Calculations on Ca2Pd3PtGa4 (P-4m2, no. 115) with r2SCAN yield an ε_1 at 633 nm of -15 and an ε_2 at 633 nm of 13.
With r2SCAN, we obtain for Zr3Pd3ZnIn2 (Amm2, no. 38) a G of 57.5 GPa, a modulus of elasticity in tension of 151 GPa, a Poisson coefficient of 0.31, a crystallographic density D_x of 8.76 g/cm^3, a bulk modulus of 133 GPa and a universal anisotropy index A^U of 0.23.
Calculations on Ag2Au7Ga2 (Immm, no. 71) with r2SCAN yield a distance between the nearest gold and gallium atoms of 2.65 Å and a distance between the nearest silver and gold atoms of 2.85 Å.
Calculations on infinite-layer NdNiO2 with r2SCAN+U (remark: 4f moments left out) yield a slope of ln(magnetic moment) vs. ln(volume) of 0.34 and a bulk modulus of 161 GPa.
Calculations on AsP (P2/m, no. 10) with r2SCAN+rVV10 yield a stiffness coefficient c44 of 8.7 GPa, a stiffness coefficient c55 of 6.4 GPa, a stiffness coefficient c66 of 49.5 GPa, a stiffness coefficient c15 of 1.7 GPa, a stiffness coefficient c25 of 3.9 GPa and a stiffness coefficient c35 of -2.7 GPa.
Calculations on Ag2GeTeO6 (P-31c, no. 163) with r2SCAN yield a formation energy per atom of -1.03 eV/atom.
With r2SCAN+rVV10, we obtain for SrAl2SnS6 (C2/c, no. 15) a computed lowest direct energy gap with spin–orbit effects of 1.16 eV.
Calculations on Hf5SnSb2 (I4/mcm, no. 140) with r2SCAN yield an ε″ (interband, 3 eV) of 12 and an ε″ (interband, 5 eV) of 12.